First-principles data

Calculations on Mg$_6$O$_5$Se [C2/m] with r²SCAN yield an elastic Debye temperature θ$_D$ of 649.8 K.
Calculations on AlInCaF$_6$ [P312] with GGA-PBEsol yield an elastic Debye temperature θ$_D$ of 233.5 K.
Calculations on Mo$_5$V [Cmmm] with HSE06 yield an elastic Debye temperature θ$_D$ of 498.9 K.
Calculations on ZnCoIrTa [F$\bar{4}$3m] with GGA-PBEsol yield an elastic Debye temperature θ$_D$ of 298.2 K.
Calculations on CsCl-type plutonium monosulfide with LDA yield an elastic Debye temperature θ$_D$ of 262.3 K.
Calculations on wurtzite beryllium telluride with GGA-PBEsol yield an elastic Debye temperature θ$_D$ of 329.9 K.
Calculations on CdCa$_5$ [C2/m] with GGA-PBEsol yield an elastic Debye temperature θ$_D$ of 203.2 K.
Calculations on NiAs-type niobium monosulfide [P6$_3$/mmc] with GGA-PBEsol yield an elastic Debye temperature θ$_D$ of 537.4 K.